DFT results

| crystal | symmetry | system | theory | remark | rms displacement u_rms of atoms from their lattice sites [angstrom] | greatest principal strain in any simulation cell with respect to the perfect crystal of equal volume, uncertain by ≤2 points [%] |
|---|---|---|---|---|---|---|
| NiAl | #221 | tungsten atoms randomly occupying aluminum lattice sites, 11.8 per 100 lattice sites, or 24% of the Al sites | GGA-PBEsol | - | 0.14 | 1.8 |
| Cu | #225 | indium atoms randomly occupying copper lattice sites, 25.0 per 100 lattice sites | GGA-PBEsol | the lattice partly rebuilt itself on relaxing; a cell changed shape, which a film might not allow | 0.76 | 13.9 |